{"compound": "dehydrated amorphous SiO2 with 1.4 free OH groups per nm² and strained, exposed Si atoms", "system": "butanethiol adsorbed, surface cell area 1.45 nm²", "method": "r2SCAN+rVV10", "remark": "one patch of a glass that a learned potential made; the slab has a lower form", "nearest-neighbor distance from the molecule's S to surface Si [Å]": 2.32, "Q_Bader(adsorbate) [e]": 0.10}